Simulation summary

1. Sc5PtNi4 in P4/mmm, (101) surface, 9.3 Å film: r²SCAN+rVV10 work function 3.79 eV
2. tetragonal Ta5W4Cu in No. 123, (101) surface plane, 12.6 Å thick film: HSE06 (remark: doubtful: it includes the strain energy of another functional's geometry) surface energy 3.42 J/m2
3. hcp Hf in P63/mmc, neutral N interstitial, 36-atom cell, from the pure elements: PBEsol formation energy -4.34 eV
4. Ba2In3Bi2 in C2/m, (100) surface, 17.3 Å film: HSE12s density of states within about 0.2 eV of the Fermi level 0.420 states/eV per atom
5. tetragonal ZrPd14Au in No. 123: HISS density of states within about 0.4 eV of the Fermi level 0.715 states/eV per atom
6. tetragonal Sc2ZrCo3 in No. 123: PBEsol elastic constant C13 81.15 GPa, elastic constant C33 224.6 GPa, elastic constant C44 54.11 GPa, largest spin moment on one atom 0.493 μB, Poisson's ratio (Hill average) 0.303, longitudinal speed of sound in a polycrystal 5.664 km/s
7. tetragonal BaPdGeSi2 in No. 107: PBEsol density of states within about 0.2 eV of the Fermi level 0.341 states/eV per atom, shear modulus (Hill average) 48.31 GPa, Young's modulus (Hill average) 121.9 GPa, elastic constant C11 144.2 GPa, elastic constant C12 57.35 GPa, elastic constant C13 57.34 GPa
8. monoclinic Au8Ga3Sn2 in No. 12, (100) surface plane, 6.7 Å thick film: r2SCAN (remark: doubtful) density of states within about 0.2 eV of the Fermi level 0.368 states/eV per atom
9. tetragonal BaLaTi2O5 in No. 123, neutral titanium on the lanthanum site (TiLa), cell size N_atoms = 36: r²SCAN-L density of states within about 0.4 eV of the Fermi level 0.418 states/eV per atom
10. rhombohedral Zr2AlC in No. 166, (11-20) surface plane, 8.2 Å thick film: r²SCAN+SOC computed band gap 0.00 eV
11. orthorhombic Cd2ZnS3 in No. 31: GAM (remark: doubtful: it includes the strain energy of another functional's geometry) formation energy -0.57 eV/atom
12. monoclinic V2O5 in No. 12, chlorine at the oxygen position (Cl(O)) (3-fold site), 1 out of 20: r²SCAN+rVV10 substitution energy 2.32 eV